Calculated properties

Calculations on Y2Hf2Mo7O28 [C2/c] with r2SCAN yield a volume of 16.8 Å³/atom. Calculations on downeyite (SeO2) with HSE06 yield a calculated band gap of 5.07 eV.